Calculated properties

compound & symmetry & method & remark & average electron effective mass [mₑ] \\
\hline
AlPSiS & P3m1 & rev-vdW-DF2 & - & 0.50 \\
Al$_5$As$_4$Sb & I$\bar{4}$m2, #119 & r2SCAN & doubtful & 0.35 \\